Q: What does LDA give for a C_N center (next to 3 Ge) in Ge₃Si₃N₈ [P-6] (substituted fraction x = 1/16)?
A: The net μ_spin per cell is 0.994 μB and the largest atomic spin magnetic moment is 0.730 μB.

Q: What does GGA-PBEsol give for a nanosheet of BiSbSeTe₂ [C2/m] (2-layer slab)?
A: The calculated minimum vertical band gap is 0.440 eV.

Q: What does GGA-PBE give for a (0001)-oriented hexagonal diamond Si surface [P6₃/mmc] (9.5-Å-thick slab passivated with hydrogen)?
A: The E_surf with the bulk solid and H₂ molecules as reference states is 0.103 J/m^2.

Q: What does GGA-PBEsol give for a C_N center in MoTiN [C2/c] (substituted fraction x = 1/10)?
A: The near-Fermi-level density of states (DOS, window half-width ≈ 0.4 eV) is 0.593 states/eV per atom.

Task: estimate the r²SCAN result for S substituting for Cl in RbVCl3 [P63/mmc] (8.33% S).
Answer: net μ_spin per cell 11 μB and largest atomic spin magnetic moment 2.570 μB

Q: What does GGA-PBE give for a B_C center (site 4 of 4) in VSi₃C₄ [P3m1] (substituted fraction x = 1/16)?
A: The cell length a is 3.121 angstrom, the lattice constant c is 10.37 angstrom, the average of the 4 shortest interatomic distances from the doping site is 1.937 angstrom and the volumetric strain based on volume per atom is 1.365 %.

Task: estimate the LDA result for the (100) surface of SiO2 [I41/amd] (7.0 Å film).
Answer: electron affinity 2.98 eV
Experimentally, SiO2 (amorphous) has an electron affinity of 0.9 eV (300 K, approximate).

Task: estimate the PBE+D3(BJ) result for a neutral V_Se center in Ga₂TeSe [P-6m2] (32-atom supercell).
Answer: mean outward displacement of first-shell atoms from the defect site -0.108 angstrom and maximum change in position of a host atom 0.475 angstrom

Task: estimate the GGA-PBE result for a neutral V_O center (next to 1 Nb and 1 Ta) in NbTaO₅ [Pmc2₁] (28-atom supercell).
Answer: mean outward displacement of first-shell atoms from the defect site 0.448 angstrom and maximum change in position of a host atom 0.471 angstrom

Task: estimate the GGA-PBEsol result for a neutral V_S center (next to 3 Al and 1 Hg) in Al₄FeHgS₈ [F-43m] (pure-element reservoirs, 28-atom supercell).
Answer: defect formation energy 1.45 eV

Task: estimate the B3LYP result for a N_O center (site 6 of 6) in MoWO₆ [P2₁/m] (N doping level: 8.33%) (remark: doubtful: the step to a band edge, which was taken from another method's bands, may not hold here).
Answer: calculated energy gap between occupied and unoccupied states 0.000 eV

Q: What does GGA-PBEsol give for MoTiN₂ [P-3m1]?
A: The cell length a is 2.831 angstrom and the lattice constant c is 5.525 angstrom.